Calculated properties

crystal, symmetry, system, theory, surface energy γ [J/m2]
Cu2HgGeTe2S2, C2, (001) surface, r²SCAN+rVV10, 0.49
Y2Be2SiO7, P-421m, (201) facet, LDA, 1.58